Computed values

CH3 on Al/Rh-terminated RhAl(110) in the presence of preadsorbed CH2CHCH2 (3.0 × 10¹⁴ cm⁻²), 1.01 nm² cell / rev-vdW-DF2 / net QTAIM charge on the adsorbate -0.26 e / change in surface work function after adsorption -0.02 eV / highest-frequency harmonic mode of the adsorbate 3020 cm-1
Al(CH3)2Cl adsorbed on Al/Ni-terminated NiAl(110) precovered with 2.4 acac per nm², 1.64 nm² cell, acac: acetylacetonate / rev-vdW-DF2 / net QTAIM charge on the adsorbate -0.20 e / change in surface work function after adsorption 0.13 eV / highest-frequency harmonic mode of the adsorbate 3007 cm-1
O3 on clean monoclinic WO3(001), coverage 0.92 per nm², intact / r2SCAN+rVV10 / net atoms-in-molecules (Bader) charge on the adsorbate -0.01 e / vacuum level shift upon adsorption -0.34 eV
CH3CNCH3 on the (101) face of Al/Cu-terminated θ-CuAl2 / rev-vdW-DF2 / net QTAIM charge on the adsorbate -1.03 e / ΔΦ_ads at an area of 1.41 nm² per adsorbate -0.63 eV / highest-frequency harmonic mode of the adsorbate 3019 cm-1
TaCp2 adsorbed on N-terminated ε-TaN(10-11) / rev-vdW-DF2 / net QTAIM charge on the adsorbate -0.17 e / ΔΦ_ads at an area of 1.96 nm² per adsorbate -0.52 eV / highest-frequency harmonic mode of the adsorbate 3160 cm-1
cyclic adsorbate cyclo[CH2CH2CH2CH2CH2CH] on a Rh(100) slab / rev-vdW-DF2 / net QTAIM charge on the adsorbate -0.05 e / ΔΦ_ads at an area of 1.16 nm² per adsorbate -0.75 eV / highest-frequency harmonic mode of the adsorbate 2969 cm-1
CH2OH adsorbed on Al-terminated D023-ZrAl3(110) / rev-vdW-DF2 / net QTAIM charge on the adsorbate -0.85 e / ΔΦ_ads at an area of 1.47 nm² per adsorbate -0.46 eV / highest-frequency harmonic mode of the adsorbate 3596 cm-1
IrO(chd) adsorbed on Ir(100), chd: 1,3-cyclohexadiene / rev-vdW-DF2 / net QTAIM charge on the adsorbate -0.35 e / ΔΦ_ads at an area of 1.19 nm² per adsorbate -0.98 eV / highest-frequency harmonic mode of the adsorbate 3034 cm-1
CCHCHCHCHC* on TiSi2(131) (C54 phase, Si/Ti termination, cell with a < b < c) / rev-vdW-DF2 / net QTAIM charge on the adsorbate -3.07 e / ΔΦ_ads at an area of 1.11 nm² per adsorbate -0.04 eV / highest-frequency harmonic mode of the adsorbate 3065 cm-1
SiH2 on δ-Ni2Si(100) in the b < a < c setting, Ni-terminated, precovered with Si (13.4 nm⁻²), 1.05 nm² cell / rev-vdW-DF2 / net QTAIM charge on the adsorbate 0.08 e / change in surface work function after adsorption -0.14 eV / highest-frequency harmonic mode of the adsorbate 2108 cm-1
SiH3SiH2SiH2 on Ni/Si-terminated NiSi(111) in the presence of preadsorbed CH2CHCH2 (1.7 × 10¹⁴ cm⁻²), 1.16 nm² cell / rev-vdW-DF2 / net QTAIM charge on the adsorbate -0.08 e / change in surface work function after adsorption 0.18 eV / highest-frequency harmonic mode of the adsorbate 2143 cm-1
SiH2(NEt2)2 adsorbed on bare GaN(10-10), coverage 0.55 per nm², intact / r2SCAN+rVV10 (remark: partly dissociated, with a bond stretched by over 18%) / net atoms-in-molecules (Bader) charge on the adsorbate 0.29 e / vacuum level shift upon adsorption -0.72 eV
O2 on the Ru(10-15) surface at a 2,4-dimethylpentadienyl precoverage of 1.2 nm⁻², 1.69 nm² cell, dmpd: 2,4-dimethylpentadienyl / rev-vdW-DF2 (remark: an adsorbed state may be short-lived; it may split as it lands) / net QTAIM charge on the adsorbate -0.86 e / change in surface work function after adsorption 0.22 eV / highest-frequency harmonic mode of the adsorbate 606 cm-1
CH3 adsorbed on Si-terminated MnP-type RhSi(011) (axes b < a < c) precovered with 20.2 Rh per nm², 1.58 nm² cell / rev-vdW-DF2 / net QTAIM charge on the adsorbate -0.09 e / change in surface work function after adsorption -0.12 eV / highest-frequency harmonic mode of the adsorbate 3029 cm-1
adsorbed AsH3 on fluorinated bixbyite-phase Y2O3(111) with a bridging F density of 3.1 nm⁻², coverage 0.52 per nm², intact / r2SCAN+rVV10 / net atoms-in-molecules (Bader) charge on the adsorbate 0.03 e / vacuum level shift upon adsorption -0.13 eV
SiH4 on the Si-terminated (111) surface of NiSi2 precovered with 9.5 Cl/nm², 1.15 nm² cell / rev-vdW-DF2 (remark: the surface itself rearranges) / net QTAIM charge on the adsorbate 0.01 e / change in surface work function after adsorption 0.00 eV / highest-frequency harmonic mode of the adsorbate 2184 cm-1